Simulation summary

Task: estimate the DFT (LDA) result for a freestanding sheet of monoclinic Pt$_{3}$Se$_{4}$Te$_{2}$ [Cm] (1-layer-thick film) (remark: doubtful).
Answer: electron affinity 4.21 eV

Task: estimate the PBEsol+D3(BJ) result for the (010) orthorhombic PbBrI surface [Pnma] (11.2 Å thin film).
Answer: electron affinity 3.69 eV

Task: estimate the HISS+SOC result for a freestanding sheet of monoclinic Sb$_{2}$Te$_{5}$ [C2/m] (1-layer-thick film).
Answer: electron affinity 4.21 eV

Q: What does HISS give for the (001) surface of NaVF4 [P21/c] (7.3 Å film)?
A: The electron affinity is 2.73 eV.

Q: What does HISS+SOC give for the (001) facet of tetragonal lanthanum orthovanadate (LaVO$_{4}$) [I4$_{1}$/a] (14.8 Å thin film)?
A: The electron affinity is 3.14 eV.

Q: What does hybrid DFT (HSE06) give for the (010) surface of CdZnS2 [Pmc21] (13.8 Å film)?
A: The electron affinity is 3.70 eV.

Task: estimate the TM result for the (100) surface of CdSn4Se5 [I4/m] (9.3 Å film).
Answer: electron affinity 3.75 eV

Q: What does DFT (LDA) give for the (10-10) surface of Ba2NF [R-3m] (10.2 Å film)?
A: The electron affinity is 0.60 eV.